Computed values

At the PBE+D3(BJ) level, a 2D sheet of CdZnCl4 (C2/m) (1 layer thick) shows a formation energy from the elements of -1.13 eV per atom.
According to LAK, WMo2S3Se3 (Cm) (remark: doubtful: it includes the strain energy of another functional's geometry) has a formation energy from the elements of -0.75 eV per atom.
In the lab, MgBr2 (P-3m1) shows a formation enthalpy of -524 kJ/mol (CdI2 type). At the r²SCAN+D3(BJ) level, CdI2-type MgBr2 (P-3m1) (remark: doubtful: it includes the strain energy of another functional's geometry) shows a formation energy from the elements of -1.91 eV per atom.
According to r²SCAN+rVV10, Cu6AlSn (Pmm2) (remark: doubtful: it includes the strain energy of another functional's geometry) has a formation energy from the elements of -0.07 eV per atom.